Calculations on the recoil ejection of W from the surface of W(110), with half a layer of O in threefold hollows (2×1) (kick along the outward normal to the W atom, which has 10 W-W and 2 W-O bonds to the surface and lies 1.14 Å below the highest atom, 1.13 nm² cell at 0 K) with PBEsol on r²SCAN geometries (remark: the same calculation in r2SCAN missed its lab check on differences between elements' cohesive energies; the free atom's calculated spin isn't the real one's) yield a frozen-atom removal energy (to take neutral W far away with every atom frozen) of 12.62 eV.
With PBEsol on r²SCAN geometries, we obtain for the recoil ejection of HfF4 from the surface of rearranged form of bare monoclinic HfO2(001), then modified (O replaced by 2 F: 5.7 per nm²) (kick along the outward normal to the group HfF4 as a whole with ligands that it shared with its neighbours, which has 3 Hf-O and 3 F-Hf bonds to the surface and whose Hf lies 1.69 Å below the highest atom, 1.06 nm² cell at 0 K) (remark: not checked against measurements) a frozen-atom removal energy (to take neutral HfF4 far away with every atom frozen) of 9.97 eV.
With PBEsol on r²SCAN geometries, we obtain for the recoil ejection of P from the surface of bare GaP(110) (kick along the outward normal to the P atom, which has 4 P-Ga bonds to the surface and lies 2.13 Å below the highest atom, 1.25 nm² cell at 0 K) (remark: not checked against measurements) a frozen-atom removal energy (to take neutral P far away with every atom frozen) of 7.31 eV.
Calculations on the recoil ejection of N from the surface of (111) surface of copper, initially bare, with 6.1 nitrogen atoms added per square nanometer (kick along the outward normal to the N atom, which has 4 N-Cu bonds to the surface and lies 0.16 Å below the highest atom, 0.66 nm² cell at 0 K) with r2SCAN (remark: this method missed its lab check on differences between elements' cohesive energies) yield a frozen-atom removal energy (to take neutral N far away with every atom frozen) of 5.35 eV.